crystal & space group & functional & remark & result \\
\hline
Zn₁₇ZrCa & #160 & r²SCAN & - & calcium 3d density of states at the Fermi energy per eV per calcium atom 0.56; zirconium 4d density of states at the Fermi energy per eV per zirconium atom 0.89; zinc 3d density of states at the Fermi energy per eV per zinc atom 0.006 \\
AgCa₈N₄ & #87 & r²SCAN & metallic, and in good metals electrons carry most of the heat & B/G 2.16; longitudinal acoustic velocity 5.28 km/s; transverse acoustic velocity 2.83 km/s; average acoustic velocity 3.16 km/s; Debye temperature θ_D 338 K; minimum lattice thermal conductivity κ_min 0.79 W/m-K \\